DFT results

According to DFT (r2SCAN), AuCa2O2Cl (R-3m, no. 166) (+2% biaxial strain in (0001), no Poisson relaxation) (remark: doubtful) has a direction-averaged hole mass m_h (harmonic mean) of 7.402 mₑ. At the AK13 level, ZnTlI3 (C2/m, no. 12) shows a direction-averaged hole mass m_h (harmonic mean) of 1.169 mₑ and a median ħω of optical transitions of 6.909 eV. At the DFT (r2SCAN) level, CaMg3Ge8O20 (Pm) (remark: doubtful) shows a direction-averaged hole mass m_h (harmonic mean) of 2.632 mₑ. At the EV93 level, MnTlBr3 (Pm-3m, no. 221) shows a direction-averaged hole mass m_h (harmonic mean) of 0.887 mₑ and a maximum local spin moment of 4.358 Bohr magnetons. According to rev-vdW-DF2, magnesium cyanamide (C2/m, no. 12) has a direction-averaged hole mass m_h (harmonic mean) of 1.191 mₑ. According to DFT (PBEsol), HgMgS2 (R3m) has a direction-averaged hole mass m_h (harmonic mean) of 0.265 mₑ, a VRH shear modulus G of 16.50 GPa, an E_VRH of 45.25 GPa, a C11 of 88.87 GPa and a C12 of 49.65 GPa. According to HSE06+D3, carbon disulfide (P42/mnm, no. 136) (+2.25% biaxial strain parallel to (001)) (remark: doubtful) has a direction-averaged hole mass m_h (harmonic mean) of 1.262 mₑ. At the r2SCAN+D3(BJ) level, TaF3Br (C2/m, no. 12) (remark: doubtful) shows a direction-averaged hole mass m_h (harmonic mean) of 2.354 mₑ. According to DFT (r2SCAN), AlMg2NaSeS3 (Cm, no. 8) (+1% biaxial strain parallel to (010)) (remark: doubtful) has a direction-averaged hole mass m_h (harmonic mean) of 1.857 mₑ. At the rVV10 level, C27H22N2O (P-1, no. 2) (at a pressure of 1 GPa) shows a direction-averaged hole mass m_h (harmonic mean) of 2.330 mₑ. At the r2SCAN+D3(BJ) level, C5H3I2N (Fmm2, no. 42) (+0.75% [100] uniaxial strain) shows a direction-averaged hole mass m_h (harmonic mean) of 1.028 mₑ, a strain energy E_s of 0.041 meV atom⁻¹ and a tension-positive uniaxial stress of 0.107 GPa. At the DFT (r2SCAN) level, ZnTiBr6 (R-3) shows a direction-averaged hole mass m_h (harmonic mean) of 0.694 mₑ.